{"compound": "Lu₂AuCu", "space_group": "Pmc2₁", "method": "rMS-RPBEl", "remark": "doubtful: it includes the strain energy of another functional's geometry", "heat of formation [eV atom⁻¹]": -0.6}
{"compound": "Mg₂Y₆C", "space_group": "C2/m", "method": "r²SCAN", "remark": "doubtful: it includes the strain energy of another functional's geometry", "heat of formation [eV atom⁻¹]": -0.2}
{"compound": "YScCu₂O₄", "space_group": "P3̄m1", "method": "HSE", "heat of formation [eV atom⁻¹]": -2.5}
{"compound": "GaAlO3", "space_group": "R3c", "method": "r²SCAN", "heat of formation [eV atom⁻¹]": -2.7}